| Compound | Symmetry | Case | Theory | Remark | Result |
|---|---|---|---|---|---|
| Mg7SeTe6 | R-3m | -1.2% biaxial strain in the (0001) plane | PBE | - | strain along the (0001) plane normal 0.740 % |
| IGZO (InGaZnO4) | R3m | -1.6% equibiaxial strain in (0001) | PBE | - | mean atomic volume 11.9 A^3/atom |
| PtAg | P63/mmc | - | PBE | - | ⟨vF⟩ 8.590 10⁵ m/s |
| HgAl2SiO6 | P-3m1 | - | rSCAN | - | hole eff. mass (directional harmonic avg.) 1.430 m₀ |
| scandium tantalate (ScTaO4) | Cmc21 | under 5 GPa | MACE-MPA-0 (machine-learned potential) | - | mean atomic volume 12.5 A^3/atom |
| BiSbTe3 | Pmc21 | +1.6% biaxial strain parallel to (001), zero out-of-plane strain | HSE06@PBE | - | theoretical minimum direct band gap 0.777 eV |
| Ba2ZrTiO6 | Pmm2 | -1% biaxial strain in the (001) plane | PBEsol | - | longest center-to-vertex distance in the Ti coordination polyhedron 2.038 angstrom; strain along the (001) plane normal 0.803 % |
| InBNSb | Cm | - | PBE+D3(BJ) | - | distance from indium to the closest atom in its first coordination shell 2.281 angstrom; longest center-to-vertex distance in the In coordination polyhedron 2.386 angstrom |
| AgNiAl2 | P-6m2 | - | PET-OMat-S (machine-learned potential) | without LO-TO splitting | highest Γ-point phonon frequency 305 cm-1 |
| ZrPtS2Se2 | - | two-dimensional structure, uniaxial strain of +3% in the sheet plane, transverse to the shortest primitive vector, no Poisson relaxation | PET-OMat-S+D3(BJ) (machine-learned potential) | - | strain energy per atom 4.917 meV/atom; σ2D (uniaxial, tensile positive) 1.467 N/m |
| In3GaSe4 | I-42m | +1% biaxial strain in the (001) plane | CHGNet 0.3.0 (machine-learned potential) | - | lowest Γ-point phonon frequency excluding acoustic modes (imaginary reported as negative) -67.00 cm-1 |
| SnPb2Si3Ge6 | P31m | - | WC | - | theoretical bandgap energy 0.00 eV |